Pt/Re/Ru(0001) under +1.5% strain at 220 °C by RPBE → ε_d -2.85 eV, E_exch with layer 2 (minimum) 0.34 eV, adsorption energy of CO -1.01 eV
Pd₃Rh/Ir(111) slab strained by +1.4% and held at 50 °C by VASP (RPBE) → ε_d -2.01 eV, E_exch with layer 2 (minimum) 0.09 eV, adsorption energy of CO -1.66 eV, M–CO stretching frequency of atop CO 479 cm-1, C-O stretch freq. (CO, top site) 2027 cm-1
Pt on Pd on Ir(111) by our DFT code (PBE) → ε_d -2.36 eV, E_exch with layer 2 (minimum) 0.02 eV, OH adsorption energy minus the scaling prediction 0.28 eV, η_ORR 0.556 V
Pt(111)-supported Rh₃Au with an intermediate iridium layer (strain −1%, temperature 150 °C) by our DFT code (PBE) → ε_d -1.88 eV, E_exch with layer 2 (minimum) 0.13 eV, adsorption energy of CO -1.82 eV, C-O stretch freq. (CO, top site) 2029 cm-1
Pd/Rh(111) surface strained by −1.3% by VASP (RPBE) → ε_d -2.01 eV, E_exch with layer 2 (minimum) 0.41 eV, OH adsorption energy minus the scaling prediction 0.06 eV, η_ORR 0.653 V
Rh/Ir(111) at +2% strain by our DFT code (PBE) → ε_d -1.94 eV, E_exch with layer 2 (minimum) 0.02 eV, OH adsorption energy minus the scaling prediction -0.13 eV, η_ORR 1.45 V
Ag₃Pd/Ag(111) slab strained by −1% and held at 30 °C by VASP (RPBE) → ε_d -3.70 eV, E_exch with layer 2 (minimum) -0.27 eV, adsorption energy of CO -0.908 eV, M–CO stretching frequency of atop CO 406 cm-1, surface coverage of adsorbed CO 0.25 ML
Pt/Rh(111) surface strained by +2% by VASP (RPBE) → ε_d -2.25 eV, E_exch with layer 2 (minimum) 0.29 eV, OH adsorption energy minus the scaling prediction 0.10 eV, η_ORR 0.552 V, hydrogen evolution overpotential 0.03 V